orthorhombic PbAg2SrF8 in Pmmm, #47 by DFT (r2SCAN) → E_f -2.3 eV per atom
Hf7As4 in C2/m by DFT (r2SCAN) → net spin moment with SOC 0.56 μB per formula unit